Calculated properties

## BaNb2O6 (space group C2221)
r2SCAN shifted to the HSE06 gap results
refractive index at long wavelengths: 2.16
electronic permittivity: 4.67
refractive index at 589 nm: 2.22
birefringence at long wavelengths: 0.079
birefringence at 589 nm: 0.090
Abbe number: 25

## Ta2Fe3Ir (space group P63/mmc)
r2SCAN results
formation energy: -0.24 eV per atom

## O₆Pt₂Sn (space group No. 12)
r2SCAN+rVV10 results
bulk modulus: 94 GPa

## CuMn₃Rh₄ (space group No. 47)
r2SCAN results
resistivity times mean free path along worst axis: 62.0 ×10⁻¹⁶ Ω m²